With r²SCAN+rVV10, we obtain for EuLiSb [#62] a Eu 5d contribution to N(EF) in states per eV per Eu atom of 0.13, a Eu 4f contribution to N(EF) in states per eV per Eu atom of 0.26, a Sb 5s contribution to N(EF) in states per eV per Sb atom of 0.001 and a Sb 5p contribution to N(EF) in states per eV per Sb atom of 0.035.
Calculations on Bi₃In₃Y₁₀ [#189] with r2SCAN yield an Y 4d contribution to N(EF) in states per eV per Y atom of 0.56, an In 5s contribution to N(EF) in states per eV per In atom of 0.005, an In 5p contribution to N(EF) in states per eV per In atom of 0.15, a Bi 6s contribution to N(EF) in states per eV per Bi atom of 0.006 and a Bi 6p contribution to N(EF) in states per eV per Bi atom of 0.050.
Calculations on Ti₃BBi [#63] with r2SCAN yield a Ti 3d contribution to N(EF) in states per eV per Ti atom of 1.00, a B 2p contribution to N(EF) in states per eV per B atom of 0.087, a Bi 6s contribution to N(EF) in states per eV per Bi atom of 0.007 and a Bi 6p contribution to N(EF) in states per eV per Bi atom of 0.15.
Calculations on Zn₁₁CoSr [#12] with r2SCAN yield a Sr 4d contribution to N(EF) in states per eV per Sr atom of 0.73, a Co 3d contribution to N(EF) in states per eV per Co atom of 0.68 and a Zn 3d contribution to N(EF) in states per eV per Zn atom of 0.007.
Calculations on Ag₂PdBa₃ [#62] with r2SCAN yield a Ba 5d contribution to N(EF) in states per eV per Ba atom of 0.55, a Pd 4d contribution to N(EF) in states per eV per Pd atom of 0.088 and an Ag 4d contribution to N(EF) in states per eV per Ag atom of 0.018.
Calculations on RhRu₄Zr₅ [#123] with r2SCAN yield a Zr 4d contribution to N(EF) in states per eV per Zr atom of 0.33, a Ru 4d contribution to N(EF) in states per eV per Ru atom of 0.27 and a Rh 4d contribution to N(EF) in states per eV per Rh atom of 0.49.
With r2SCAN, we obtain for NiCoSb [#129] a Ni 3d contribution to N(EF) in states per eV per Ni atom of 1.18, a Co 3d contribution to N(EF) in states per eV per Co atom of 1.11, a Sb 5s contribution to N(EF) in states per eV per Sb atom of 0.039 and a Sb 5p contribution to N(EF) in states per eV per Sb atom of 0.51.
Calculations on MoVNb₄ [#164] with r2SCAN yield a Nb 4d contribution to N(EF) in states per eV per Nb atom of 0.93, a V 3d contribution to N(EF) in states per eV per V atom of 1.14 and a Mo 4d contribution to N(EF) in states per eV per Mo atom of 0.67.
With r²SCAN+rVV10, we obtain for SnAg₄Ba₂Sb₃ [#115] a Ba 5d contribution to N(EF) in states per eV per Ba atom of 0.24, an Ag 4d contribution to N(EF) in states per eV per Ag atom of 0.085, a Sn 5s contribution to N(EF) in states per eV per Sn atom of 0.037, a Sn 5p contribution to N(EF) in states per eV per Sn atom of 0.55, a Sb 5s contribution to N(EF) in states per eV per Sb atom of 0.021 and a Sb 5p contribution to N(EF) in states per eV per Sb atom of 0.48.
Calculations on YTeS [#71] with r²SCAN+rVV10 yield an Y 4d contribution to N(EF) in states per eV per Y atom of 0.043, a Te 5s contribution to N(EF) in states per eV per Te atom of 0.027, a Te 5p contribution to N(EF) in states per eV per Te atom of 0.29 and a S 3p contribution to N(EF) in states per eV per S atom of 0.015.
Calculations on Hg₃K₆Rb₂O [#12] with r2SCAN yield a Hg 5d contribution to N(EF) in states per eV per Hg atom of 0.002 and an O 2p contribution to N(EF) in states per eV per O atom of 0.15.
With r2SCAN, we obtain for Au₃Ba₂Sb [#69] a Ba 5d contribution to N(EF) in states per eV per Ba atom of 0.40, an Au 5d contribution to N(EF) in states per eV per Au atom of 0.068, a Sb 5s contribution to N(EF) in states per eV per Sb atom of 0.016 and a Sb 5p contribution to N(EF) in states per eV per Sb atom of 0.44.
With r2SCAN, we obtain for ZnLa₅Ge₂ [#140] a La 5d contribution to N(EF) in states per eV per La atom of 0.95, a La 4f contribution to N(EF) in states per eV per La atom of 0.083, a Zn 3d contribution to N(EF) in states per eV per Zn atom of 0.015, a Ge 4s contribution to N(EF) in states per eV per Ge atom of 0.013 and a Ge 4p contribution to N(EF) in states per eV per Ge atom of 0.16.
With r2SCAN, we obtain for AgPd₄Te [#11] a Pd 4d contribution to N(EF) in states per eV per Pd atom of 0.40, an Ag 4d contribution to N(EF) in states per eV per Ag atom of 0.069, a Te 5s contribution to N(EF) in states per eV per Te atom of 0.050 and a Te 5p contribution to N(EF) in states per eV per Te atom of 0.57.
Calculations on NbSrO₃ [#127] with r2SCAN yield a Sr 4d contribution to N(EF) in states per eV per Sr atom of 0.048, a Nb 4d contribution to N(EF) in states per eV per Nb atom of 1.02 and an O 2p contribution to N(EF) in states per eV per O atom of 0.057.
With r²SCAN+U, we obtain for Cr₂GaO₆ [#136] a Ga 4s contribution to N(EF) in states per eV per Ga atom of 0.009, a Ga 4p contribution to N(EF) in states per eV per Ga atom of 0.026, a Cr 3d contribution to N(EF) in states per eV per Cr atom of 0.53 and an O 2p contribution to N(EF) in states per eV per O atom of 0.26.
Calculations on Bi₄PtPdSr₂ [#38] with r²SCAN+rVV10 yield a Sr 4d contribution to N(EF) in states per eV per Sr atom of 0.22, a Pd 4d contribution to N(EF) in states per eV per Pd atom of 0.23, a Pt 5d contribution to N(EF) in states per eV per Pt atom of 0.26, a Bi 6s contribution to N(EF) in states per eV per Bi atom of 0.035 and a Bi 6p contribution to N(EF) in states per eV per Bi atom of 0.37.
With r2SCAN, we obtain for Ga₅Rh₃Mg₂ [#15] a Rh 4d contribution to N(EF) in states per eV per Rh atom of 0.48, a Ga 4s contribution to N(EF) in states per eV per Ga atom of 0.058 and a Ga 4p contribution to N(EF) in states per eV per Ga atom of 0.31.
Calculations on Al₄Pt₂Zr [#62] with r2SCAN yield a Zr 4d contribution to N(EF) in states per eV per Zr atom of 1.07, a Pt 5d contribution to N(EF) in states per eV per Pt atom of 0.16 and an Al 3p contribution to N(EF) in states per eV per Al atom of 0.27.
With r2SCAN, we obtain for GaNi₂Ho₆ [#71] a Ho 5d contribution to N(EF) in states per eV per Ho atom of 0.84, a Ni 3d contribution to N(EF) in states per eV per Ni atom of 0.36, a Ga 4s contribution to N(EF) in states per eV per Ga atom of 0.036 and a Ga 4p contribution to N(EF) in states per eV per Ga atom of 0.30.
With r2SCAN, we obtain for Y6Co2Ge [Immm] an Y 4d contribution to N(EF) in states per eV per Y atom of 0.69, a Co 3d contribution to N(EF) in states per eV per Co atom of 0.42, a Ge 4s contribution to N(EF) in states per eV per Ge atom of 0.019 and a Ge 4p contribution to N(EF) in states per eV per Ge atom of 0.12.
With r2SCAN, we obtain for La6Co2Sb [Immm] a La 5d contribution to N(EF) in states per eV per La atom of 0.83, a La 4f contribution to N(EF) in states per eV per La atom of 0.082, a Co 3d contribution to N(EF) in states per eV per Co atom of 0.39, a Sb 5s contribution to N(EF) in states per eV per Sb atom of 0.020 and a Sb 5p contribution to N(EF) in states per eV per Sb atom of 0.16.
With r2SCAN, we obtain for Ir₃LaGe₂ [#191] a La 5d contribution to N(EF) in states per eV per La atom of 0.18, a La 4f contribution to N(EF) in states per eV per La atom of 0.033, an Ir 5d contribution to N(EF) in states per eV per Ir atom of 0.22, a Ge 4s contribution to N(EF) in states per eV per Ge atom of 0.028 and a Ge 4p contribution to N(EF) in states per eV per Ge atom of 0.12.
Calculations on Sc4RuPd2In [R-3m] with r2SCAN yield a Sc 3d contribution to N(EF) in states per eV per Sc atom of 0.55, a Ru 4d contribution to N(EF) in states per eV per Ru atom of 0.43, a Pd 4d contribution to N(EF) in states per eV per Pd atom of 0.35, an In 5s contribution to N(EF) in states per eV per In atom of 0.053 and an In 5p contribution to N(EF) in states per eV per In atom of 0.66.